Simulation summary

Crystal & Case & Functional & Remark & Total co-adsorption energy of the two molecules in the initial state, negative for binding [eV] \\
\hline
β-Si3N4(0001) with 6.0 NH2 and 6.0 NH per nm² & etch step (*N)2(*NH)Si(NH2) + HF(g) + MeOH(g) → (*N)2(*NH)SiF + CH3OH(g) + NH3(g) (HF replacing NH2, with MeOH as the proton's relay), 1.50 nm² cell & ωB97M-V//r2SCAN+rVV10 with a CCSD(T) cluster correction & not checked against measurements; a proton is already shared or passed in the adsorbed state; other bonds change too & -1.24 \\